compound & symmetry & functional & Debye temperature derived from elastic moduli [K] \\
\hline
Mg$_{4}$S$_{3}$Se$_{2}$Zn & R3m & DFT (PBEsol) & 293.8 \\